| crystal | symmetry | case | method | remark | result |
|---|---|---|---|---|---|
| 4H-SiC | - | complex formed by an oxygen interstitial and silicon-site boron, 4H polytype, charge 0, spin 1/2, on the hexagonal site of Si, about C1 symmetry, nucleus: Si with 4 C at 1.86 to 1.91 Å, 1.86 Å from the atom with the most spin | DD-PBE0 on HSE06 geometries | the isotropic part lacks core polarization | ²⁹Si a$_{iso}$ 21.0 MHz; axial spin-dipolar term b of the ²⁹Si A-tensor (A∥ = a$_{iso}$ + 2b) 0.60 MHz |
| fluorinated monoclinic HfO2(-111), with 18.3 F per nm² | - | reaction HfH2* + 2 F* → Hf vacancy + HfH2F2(g) at a top Hf atom (originally bonded to already come out onto the surface, 6.3 Å from its site, and has 6 F), in a rebuilt form of the surface, 1.31 nm² cell | r2SCAN+rVV10 | not checked against measurements; the surface has many rebuilt forms, and lower ones may exist; the surface is metastable, as it has a lower form | energy to desorb the etch product 2.89 eV |
| cubic Nb | Im$\bar{3}$m | carbon interstitial | DFT-r2SCAN | not checked against measurements | ΔE$_f$ relative to the most stable C site 0.00 eV |
| Mg-doped anatase TiO$_2$ (1 Mg substituting for Ti and 1 interstitial Mg per 16 formula units) | - | minimum-energy arrangement among those tried, cell and ions relaxed to zero stress, Pmm2, a ≤ b along the undistorted anatase axes | PBEsol on r2SCAN+rVV10 geometries | this method missed its lab check | a-axis high-frequency permittivity ε$_∞$ 6.51; high-frequency relative permittivity ε$_∞$ in the b direction 6.36; ε$_∞$ (E ∥ c) 5.92 |